According to r2SCAN+rVV10, SiH(NMe2)3 adsorbed on bare monoclinic HfO2(-111) (coverage 0.76 per nm², intact) has a minimum N-Hf distance between adsorbate N and surface Hf of 2.42 Å, a minimum H-Hf distance between adsorbate H and surface Hf of 1.99 Å, a minimum Si-O distance between adsorbate Si and surface O of 1.76 Å, a largest adsorption-induced change in Si-N bond length of 0.197 Å, a largest adsorption-induced change in Si-H bond length of 0.082 Å and a largest adsorption-induced change in C-N bond length of 0.041 Å.